Computed values

Task: estimate the vdW-DF2 result for AlB3N4 in Pmm2.
Answer: CBM effective mass 1.34 m₀

Q: What does GGA-PBEsol give for a sheet of GeBi2Te4?
A: The CBM effective mass is 0.09 m₀.

Task: estimate the GGA-PBE result for AlGaN2 in P3m1 ((0001) biaxial strain, ε = -1%).
Answer: CBM effective mass 0.23 m₀

Q: What does r2SCAN+D3(BJ) give for trigonal Se in P3_121?
A: The CBM effective mass is 0.22 m₀.

Task: estimate the mBJ result for Al7GaN8 in P3m1 ((0001) biaxial strain, ε = -2.25%).
Answer: CBM effective mass 0.40 m₀

Task: estimate the GLLB-SC result for SSe2Zn3 in P3m1 ([1-100] axis strained uniaxially by -0.5%).
Answer: CBM effective mass 0.15 m₀

Task: estimate the GGA-PBEsol result for Sc2InN3 in P-3m1.
Answer: CBM effective mass 0.49 m₀

Task: estimate the GGA-PBE result for HfO6Sr2Zr in Pmm2 (lattice fixed to that of Sr2HfTiO6).
Answer: CBM effective mass 0.60 m₀

Task: estimate the GGA-PBEsol result for Ca2MgH4P2O10 in P-1 (-2% biaxial strain in the (001) plane).
Answer: CBM effective mass 0.48 m₀

Q: What does LDA+SOC give for half-Heusler TaFeSb in F-43m (-1.5% uniaxial strain along [110]) (remark: doubtful)?
A: The CBM effective mass is 0.34 m₀.

Task: estimate the PW91 result for Zn2SnSiO6 in R3 (-1.2% biaxial strain in the (0001) plane).
Answer: CBM effective mass 0.27 m₀

Task: estimate the GGA-PBE result for HfZr3O8 in I-42m (-1.6% biaxial strain in the (110) plane).
Answer: CBM effective mass 0.82 m₀